Computed values

CaRu2GaP (I4mm) was studied in r²SCAN, where its average interband ε₂ between 800 and 2500 nm equals 28.
Within r²SCAN, Rh5B2 (C2/c) is found to have an average interband ε₂ between 800 and 2500 nm of 77.
Sc3FeCo2 (P4/mmm) was studied in r²SCAN, where its average interband ε₂ between 800 and 2500 nm equals 17.
Within r²SCAN, NiZn5 (Amm2) is found to have an average interband ε₂ between 800 and 2500 nm of 28.
Within r²SCAN, NaIrIn3 (Cmmm) is found to have an average interband ε₂ between 800 and 2500 nm of 27.
TiNi2Cu2 (Immm) was studied in r²SCAN, where its average interband ε₂ between 800 and 2500 nm equals 33.
Ni5B16 (Pmma) was studied in r²SCAN, where its average interband ε₂ between 800 and 2500 nm equals 32.
Within r²SCAN, ZrNbNiP (P21/m) is found to have an average interband ε₂ between 800 and 2500 nm of 32.
ScPt2Cu (I4/mmm) was studied in r²SCAN, where its average interband ε₂ between 800 and 2500 nm equals 18.
PaCu4Al2 (I4/mmm) was studied in r²SCAN, where its average interband ε₂ between 800 and 2500 nm equals 38.
Within r²SCAN, Zr5NiAs3 (P63/mcm) is found to have an average interband ε₂ between 800 and 2500 nm of 38.
MgZrRuRh (P4mm) was studied in r²SCAN, where its average interband ε₂ between 800 and 2500 nm equals 31.
Zr6NiSi2 (P-62m) was studied in r²SCAN, where its average interband ε₂ between 800 and 2500 nm equals 38.
SrAu2BiSb (P21/m) was studied in r2SCAN+rVV10, where its average interband ε₂ between 800 and 2500 nm equals 20.
Within r²SCAN, LaNiSi (P21/c) is found to have an average interband ε₂ between 800 and 2500 nm of 32.
Y2Rh3Au (R-3m) was studied in r²SCAN, where its average interband ε₂ between 800 and 2500 nm equals 47.
Y6Au2Al (Immm) was studied in r²SCAN, where its average interband ε₂ between 800 and 2500 nm equals 40.
Ti5MoBi2 (I4/mmm) was studied in r²SCAN, where its average interband ε₂ between 800 and 2500 nm equals 32.
Within r²SCAN, PdPtCuIn (Pmmm) is found to have an average interband ε₂ between 800 and 2500 nm of 46.
La3RhPt8 (R-3m) was studied in r²SCAN, where its average interband ε₂ between 800 and 2500 nm equals 46.
Within r²SCAN, YbHg3 (P63/mmc) is found to have an average interband ε₂ between 800 and 2500 nm of 52.
Within r²SCAN, Ir2ZrGe (Cmcm) is found to have an average interband ε₂ between 800 and 2500 nm of 32.
Within r²SCAN, Ti4RhIr (P4/mmm) is found to have an average interband ε₂ between 800 and 2500 nm of 41.
RbTcCl6 (R-3m) was studied in r2SCAN+rVV10, where its average interband ε₂ between 800 and 2500 nm equals 1.5.
Nb3Ru4Ga (R-3m) was studied in r²SCAN, where its average interband ε₂ between 800 and 2500 nm equals 37.
Mo2Fe (I4/mcm) was studied in r²SCAN, where its average interband ε₂ between 800 and 2500 nm equals 63.
Within r²SCAN, Ti4VMn5 (P4/mmm) is found to have an average interband ε₂ between 800 and 2500 nm of 35.
Within r²SCAN, ScHfRu (Amm2) is found to have an average interband ε₂ between 800 and 2500 nm of 26.
La3Si4 (Immm) was studied in r²SCAN, where its average interband ε₂ between 800 and 2500 nm equals 29.
Within r²SCAN, Ti4Mn3Ir (Pmmm) is found to have an average interband ε₂ between 800 and 2500 nm of 32.
Within r²SCAN, Ag4AuBi (Pmma) is found to have an average interband ε₂ between 800 and 2500 nm of 50.
Y6Ru5Cu (Immm) was studied in r²SCAN, where its average interband ε₂ between 800 and 2500 nm equals 32.